Simulation summary

Q: What does r²SCAN give for Zn5Zr3 in Cmmm?
A: The interband contribution to ε2 at 0.5 eV is 31, the interband contribution to ε2 at 0.75 eV is 38, the interband contribution to ε2 at 1 eV is 31, the interband contribution to ε2 at 1.25 eV is 29, the interband contribution to ε2 at 1.5 eV is 25 and the interband contribution to ε2 at 2 eV is 20.

Task: estimate the r²SCAN result for Ca2Ni4As3P in P-4m2.
Answer: number of 3p electrons per phosphorus atom in filled states 3.9 and EF-referenced center of mass of the occupied P 3p partial DOS -4.31 eV

Task: estimate the r2SCAN+rVV10 result for La4PSe3 in Cmmm.
Answer: number of 5d electrons per lanthanum atom in filled states 2.1, number of 4f electrons per lanthanum atom in filled states 0.2, EF-referenced center of mass of the occupied La 4f partial DOS -2.41 eV, number of 3p electrons per phosphorus atom in filled states 3.7, EF-referenced center of mass of the occupied P 3p partial DOS -2.80 eV and number of 4p electrons per selenium atom in filled states 4.5

Task: estimate the r2SCAN+rVV10 result for AuAgLi2I4 in I-42m.
Answer: me* 0.28 m₀

Task: estimate the r²SCAN result for AgCu2TeO6 in C2/c.
Answer: average volume per atom 13.6 Å3/atom

Q: What does r²SCAN give for Zn3Mg in Pmmn?
A: The average QTAIM charge of Mg is 1.57 e and the average QTAIM charge of Zn is -0.52 e.

Task: estimate the r²SCAN result for Mo2W in P-3m1.
Answer: principal component of the electric field gradient at the tungsten site -1.98 ×10²¹ V/m², electric field gradient asymmetry η at the tungsten nucleus 0.00, principal component of the electric field gradient at the molybdenum site 0.44 ×10²¹ V/m², electric field gradient asymmetry η at the molybdenum nucleus 0.00, Mo NQCC (absolute value) 0.235 MHz and highest NQR transition frequency for Mo 0.071 MHz

Q: What does r2SCAN shifted to the HSE06 gap give for CsCr3V2Se8 in C2/m?
A: The calculated energy difference ΔE (absorption onset minus band gap) is 0.06 eV, the energy at which direct absorption first reaches 10 per micrometre is 1.09 eV, the linear absorption coefficient (direct transitions, 589 nm) is 29 per μm and the ideal PCE at 0.5 μm absorber thickness (direct transitions only) is 9.4 %.